Formula; Space group; Theory; Result; observed
In2SnTe; I-42d; DFT (PBEsol); ΔEf -0.1 eV per atom; -
tetragonal UAsTe; P4/nmm; MVS; theoretical energy band gap 0.0 eV; UAsTe (UGeTe type, I4/mmm): band gap = 0 eV (metallic, no gap)